{"formula": "YFeCoB2", "sg": "I-4m2", "xc": "r2SCAN meta-GGA", "remark": "doubtful: it includes the strain energy of another functional's geometry", "mixing energy relative to YCo2B2 and YFe2B2 in the I4/mmm structure [meV atom⁻¹]": 11.38}